Computed values

formula  space group  functional  result
Co8NiSi4B2  I-42m  r2SCAN  Ni NQCC (absolute value) 15.8 MHz; highest NQR transition frequency for Ni 7.88 MHz; electric field gradient V$_{zz}$ at Si 3.90 ×10²¹ V/m²; electric field gradient asymmetry η at the silicon nucleus 0.34; electric field gradient V$_{zz}$ at B 0.72 ×10²¹ V/m²; electric field gradient asymmetry η at the boron nucleus 0.49
Co2OF3  Imma  r²SCAN+U shifted to the HSE06 gap  n (E ∥ a, λ = 589 nm) 1.93; refractive index along the b axis at 589 nm 1.69; c-axis refractive index at 589 nm 2.94
V2Ni4Pt3  C2/m  r2SCAN  D(E$_{F}$) 0.78 per eV per atom
InPt$_{6}$Ba$_{2}$As  R$\bar{3}$m, rhombohedral  r2SCAN  formation energy per atom -0.72 eV atom⁻¹
Mg2Ag2Au5  P-1  r2SCAN  interband ε$_{2}$ averaged over 800–2500 nm 41
NaVNH$_{3}$O$_{3}$  P6$_{3}$, hexagonal  r2SCAN  electric field gradient V$_{zz}$ at Na -0.27 ×10²¹ V/m²; electric field gradient asymmetry η at the sodium nucleus 0.00; Na NQCC (absolute value) 0.674 MHz; highest NQR transition frequency for Na 0.337 MHz; electric field gradient V$_{zz}$ at V 7.73 ×10²¹ V/m²; electric field gradient asymmetry η at the vanadium nucleus 0.00
AuAsF$_{7}$  P2$_{1}$/c, monoclinic  r²SCAN+rVV10  avg. Bader vol. (Au) 18.8 Å³; avg. Bader vol. (As) 5.1 Å³; avg. Bader vol. (F) 13.8 Å³
MgLiRbSe$_{2}$  C2/m, monoclinic  r²SCAN+rVV10  nearest-neighbour bond length d(Li–Se) 2.53 angstrom; nearest-neighbour bond length d(Mg–Se) 2.56 angstrom; nearest-neighbour bond length d(Rb–Se) 3.46 angstrom
Li2AuSb  F-43m  r2SCAN  imaginary dielectric function ε$_{2}$ (interband only) at 0.5 eV 24; imaginary dielectric function ε$_{2}$ (interband only) at 0.75 eV 24; imaginary dielectric function ε$_{2}$ (interband only) at 1 eV 19; imaginary dielectric function ε$_{2}$ (interband only) at 1.25 eV 17; imaginary dielectric function ε$_{2}$ (interband only) at 1.5 eV 16; imaginary dielectric function ε$_{2}$ (interband only) at 2 eV 13
Y2PdSe  Cmcm  r2SCAN  bare conduction-electron plasma energy E$_{p}$ 3.04 eV; minimum principal-axis bare plasma energy ħω_p,min 1.79 eV; lowest plasmon energy ħω_pl 12.79 eV; solar absorptance of an opaque sample 51 %; VLT (10 nm film) 45 %; hyperbolic spectral bandwidth Δ(ħω) 0.00 eV
Sn$_{2}$ZnNa$_{2}$S$_{6}$  Fdd2, orthorhombic  r²SCAN+rVV10  dE_g/dP 36.2 meV/GPa; computed volumetric deformation potential of the energy gap -1.01 eV; computed hydrostatic deformation potential of the lowest direct gap (dE/d ln V) -1.01 eV; bulk modulus 27.8 GPa
GdSO$_{4}$Cl  P2$_{1}$/c, monoclinic  r²SCAN shifted to the HSE06 gap  absorption threshold for vertical transitions at α = 1 μm⁻¹ 6.19 eV; computed offset of the absorption onset above the band gap 0.15 eV; absorption threshold for vertical transitions at α = 10 μm⁻¹ 7.10 eV; linear absorption coefficient (direct transitions, 589 nm) 0.00 per μm; limiting efficiency of a 0.5-micrometre-thick solar cell based on the direct absorption spectrum 0.0 %
PtIr$_{3}$Sc$_{4}$  P4/mmm, tetragonal  r2SCAN  avg. Bader vol. (Sc) 9.6 Å³; avg. Bader vol. (Ir) 24.0 Å³; avg. Bader vol. (Pt) 24.3 Å³
ZrTeSe$_{4}$  C2/m, monoclinic  r²SCAN+rVV10 shifted to the HSE06 gap  principal refractive index at 589 nm (axis inclined 9° to c) 4.39; n (λ = 589 nm, E nearly ⊥ bc) 3.97; refractive index along the b axis at 589 nm 5.43
CeLiO$_{2}$  P2$_{1}$/c, monoclinic  r²SCAN+U  spontaneous magnetization 0.23 T
Co$_{2}$CuF$_{9}$  C2, monoclinic  r²SCAN+U  electric field gradient V$_{zz}$ at Cu -2.34 ×10²¹ V/m²; electric field gradient asymmetry η at the copper nucleus 0.05; Cu NQCC (absolute value) 12.4 MHz; highest NQR transition frequency for Cu 6.22 MHz; electric field gradient V$_{zz}$ at Co 19.7 ×10²¹ V/m²; electric field gradient asymmetry η at the cobalt nucleus 0.17
BaBr$_{4}$  P$\bar{1}$, triclinic  r²SCAN+rVV10  conduction-band density-of-states effective mass 6.9 m0; effective conduction band density of states (300 K) 4.6e+20 cm⁻³; energy of the next conduction band above the lowest one 0.01 eV; m$_{h}$* 1.7 m0; DOS effective mass m*$_{DOS}$ (holes) 2.4 m0; effective density of states at the valence band edge at 300 K 9.6e+19 cm⁻³
BiLaCl$_{6}$  C2/m, monoclinic  r²SCAN+rVV10  E$_{hull}$ 104 meV/atom; cohesive energy per atom 3.78 eV atom⁻¹; mass per unit volume 3.76 g/cm³; formation energy with SOC -1.890 eV atom⁻¹
In$_{4}$PtSr  Cmcm, orthorhombic  r2SCAN  imaginary dielectric function ε$_{2}$ (interband only) at 3 eV 10; imaginary dielectric function ε$_{2}$ (interband only) at 5 eV 4.4
Tl$_{4}$Cs$_{2}$O$_{7}$  P$\bar{3}$1m, trigonal  r2SCAN  energy separation between the two highest valence bands 0.00 eV
SrN$_{2}$H$_{4}$  I4$_{1}$/amd, tetragonal  r²SCAN shifted to the HSE06 gap  refractive index at 589 nm (E ⊥ c) 1.63; c-axis refractive index at 589 nm 1.65
CaGeO2(OH)2  Cc  r2SCAN  Ge NQCC (absolute value) 39.0 MHz; highest NQR transition frequency for Ge 6.21 MHz
AgBaP$_{3}$O$_{9}$  P2$_{1}$2$_{1}$2$_{1}$, orthorhombic  r2SCAN  electron effective mass m* 0.56 m0
CsPdTe  C2/m  r²SCAN+rVV10  formation energy per atom -0.81 eV atom⁻¹